Q: What does PET-OMat-S (machine-learned potential) give for Nb3W [P4/mmm, tetragonal]?
A: The average volume per atom is 17.6 Å3/atom.